harmonic transition-state theory on optB88-vdW//rev-vdW-DF2 predicts that the reaction cymene* → cyclo[C(C(CH3)2)CHCHC(CH3)CHCH]* + H* on Ru(0001) (cymene: p-cymene) (remark: the same calculation in rev-vdW-DF2 missed its lab check on barriers) has a lg(k_fwd/s⁻¹) at 200 °C of 11.8, a lg(k_fwd/s⁻¹) at 300 °C of 12.0, a lg(k_fwd/s⁻¹) at 400 °C of 12.1, a log10 of the backward rate constant in site⁻¹ s⁻¹ at 300 °C and unit coverages of 6.4 and a log10 γ at 300 °C, γ = reaction probability per gas-surface collision of 0.0.
harmonic transition-state theory on optB88-vdW//rev-vdW-DF2 gives the surface reaction MoO3_ads → MoO2_ads + O_ads on single-crystal Mo(110) (remark: the same calculation in rev-vdW-DF2 missed its lab check on barriers) a lg(k_fwd/s⁻¹) at 200 °C of 9.5, a lg(k_fwd/s⁻¹) at 300 °C of 10.0, a lg(k_fwd/s⁻¹) at 400 °C of 10.4, a log10 of the backward rate constant in site⁻¹ s⁻¹ at 300 °C and unit coverages of 3.6 and a log10 γ at 300 °C, γ = reaction probability per gas-surface collision of 0.0.